{"compound": "ullmannite-type BiIrSe(0 0 1) surface", "system": "9.4 Å slab", "method": "r2SCAN", "surface energy per unit area [J m-2]": 0.95}
{"compound": "BiO4Ru(0 0 1) surface", "space_group": "P21/c", "system": "11.0 Å slab", "method": "LDA", "remark": "doubtful: it includes the strain energy of another functional's geometry", "surface energy per unit area [J m-2]": 0.95}
{"compound": "B6Nb2Sc(10-10) surface", "space_group": "P6/mmm", "system": "18.6 Å slab", "method": "PET-MAD-S 1.6 (machine-learned potential)", "surface energy per unit area [J m-2]": 3.55}
{"compound": "Ge4Hf2Mo3(1 0 0) surface", "space_group": "P21/c", "system": "12.8 Å slab", "method": "HSE06", "remark": "doubtful: it includes the strain energy of another functional's geometry", "surface energy per unit area [J m-2]": 1.68}
{"compound": "FePt5Zn4(1 1 0) surface", "space_group": "P4/mmm", "system": "4.0 Å slab", "method": "HSE06", "remark": "doubtful: it includes the strain energy of another functional's geometry", "surface energy per unit area [J m-2]": 1.74}
{"compound": "BiIr2O6(11-20) surface", "space_group": "P-31m", "system": "7.9 Å slab", "method": "HISS", "remark": "not the ground state; doubtful: it includes the strain energy of another functional's geometry", "surface energy per unit area [J m-2]": 1.12}
{"compound": "Na3LaCl6", "space_group": "R-3", "system": "(11-20) surface, 10.5 Å film", "method": "PET-OMAD-S (machine-learned potential)", "surface energy per unit area [J m-2]": 0.19}
{"compound": "C4MoSi3(0 1 0) surface", "space_group": "Cm", "system": "7.7 Å slab", "method": "HSE06", "remark": "doubtful: it includes the strain energy of another functional's geometry", "surface energy per unit area [J m-2]": 2.23}
{"compound": "CMg2Rh6(1 1 1) surface", "space_group": "Fm-3m", "system": "4.5 Å slab", "method": "PBEsol", "surface energy per unit area [J m-2]": 2.18}
{"compound": "ordered GaAs0.4Sb0.6(1 0 0) surface", "space_group": "I-4m2", "system": "6.3 Å slab", "method": "GAM", "remark": "doubtful: it includes the strain energy of another functional's geometry", "surface energy per unit area [J m-2]": 0.41}
{"compound": "CCrN2Ti2(0 1 0) surface", "space_group": "Immm", "system": "8.3 Å slab", "method": "r2SCAN", "surface energy per unit area [J m-2]": 1.55}
{"compound": "HfNb2P(0 1 0) surface", "space_group": "Cmcm", "system": "14.7 Å slab", "method": "TM", "remark": "doubtful: it includes the strain energy of another functional's geometry", "surface energy per unit area [J m-2]": 2.68}
{"compound": "AgAu4Pt(1 1 0) surface", "space_group": "Cmc21", "system": "8.4 Å slab", "method": "LDA", "remark": "doubtful: it includes the strain energy of another functional's geometry", "surface energy per unit area [J m-2]": 1.45}
{"compound": "Cu2GeTe3(0 1 0) surface", "space_group": "Imm2", "system": "12.6 Å slab", "method": "r2SCAN", "surface energy per unit area [J m-2]": 0.33}
{"compound": "CHfSiZr(1 1 0) surface", "space_group": "P4/mmm", "system": "5.0 Å slab", "method": "r2SCAN", "surface energy per unit area [J m-2]": 1.05}
{"compound": "Ga3LaZn(0 0 1) surface", "space_group": "P21/m", "system": "17.1 Å slab", "method": "HISS", "remark": "doubtful: it includes the strain energy of another functional's geometry", "surface energy per unit area [J m-2]": 0.96}
{"compound": "AsAuSn(1 0 0) surface", "space_group": "C2", "system": "6.7 Å slab", "method": "HISS", "remark": "doubtful: it includes the strain energy of another functional's geometry", "surface energy per unit area [J m-2]": 0.45}
{"compound": "CoPtW(1 1 0) surface", "space_group": "Imm2", "system": "10.9 Å slab", "method": "LDA", "remark": "doubtful: it includes the strain energy of another functional's geometry", "surface energy per unit area [J m-2]": 2.74}
{"compound": "Ge2Hf3(1 0 1) surface", "space_group": "P4/mbm", "system": "4.9 Å slab", "method": "HSE06", "remark": "doubtful: it includes the strain energy of another functional's geometry", "surface energy per unit area [J m-2]": 2.23}
{"compound": "CdMg2S2Se(0 1 0) surface", "space_group": "Cmc21", "system": "7.1 Å slab", "method": "HISS", "remark": "doubtful: it includes the strain energy of another functional's geometry", "surface energy per unit area [J m-2]": 0.50}
{"compound": "AsCZr3(1 1 0) surface", "space_group": "Cmcm", "system": "13.3 Å slab", "method": "PET-OMAD-S (machine-learned potential)", "surface energy per unit area [J m-2]": 2.22}
{"compound": "CNNb2(1 0 0) surface", "space_group": "Imm2", "system": "8.9 Å slab", "method": "r2SCAN", "surface energy per unit area [J m-2]": 2.83}
{"compound": "O4SiTi(0 0 1) surface", "space_group": "P-421m", "system": "5.7 Å slab", "method": "r2SCAN", "surface energy per unit area [J m-2]": 0.68}
{"compound": "In3La3RhSn2(10-10) surface", "space_group": "P-62m", "system": "19.9 Å slab", "method": "r2SCAN", "surface energy per unit area [J m-2]": 0.78}
{"compound": "AgCuLa2(1 1 0) surface", "space_group": "Pmc21", "system": "11.0 Å slab", "method": "HSE06", "remark": "doubtful: it includes the strain energy of another functional's geometry", "surface energy per unit area [J m-2]": 0.99}
{"compound": "Fe5Ni", "space_group": "C2/m", "system": "(010) surface, 7.3 Å film", "method": "MACE-MPA-0 (machine-learned potential)", "remark": "not the ground state", "surface energy per unit area [J m-2]": 2.36}
{"compound": "PdNi3GeSi", "space_group": "P3m1", "system": "(11-20) surface, 5.9 Å film", "method": "r²SCAN+rVV10", "remark": "doubtful: it includes the strain energy of another functional's geometry", "surface energy per unit area [J m-2]": 1.92}
{"compound": "Co2MgNb(1 1 0) surface", "space_group": "Fm-3m", "system": "6.3 Å slab", "method": "HISS", "remark": "doubtful: it includes the strain energy of another functional's geometry", "surface energy per unit area [J m-2]": 1.77}
{"compound": "ordered Cd0.6Zn0.4S(1 0 0) surface", "space_group": "Imm2", "system": "5.9 Å slab", "method": "PBEsol", "surface energy per unit area [J m-2]": 0.48}
{"compound": "chalcopyrite Ga0.5Al0.5As(1 1 0) surface", "space_group": "I-42d", "system": "10.0 Å slab", "method": "WC", "remark": "doubtful: it includes the strain energy of another functional's geometry", "surface energy per unit area [J m-2]": 0.76}
{"compound": "AuBaSn(11-20) surface", "space_group": "P-6m2", "system": "9.8 Å slab", "method": "WC", "remark": "doubtful: it includes the strain energy of another functional's geometry", "surface energy per unit area [J m-2]": 0.88}
{"compound": "Pt8V(1 1 0) surface", "space_group": "I4/mmm", "system": "11.7 Å slab", "method": "r2SCAN", "surface energy per unit area [J m-2]": 1.88}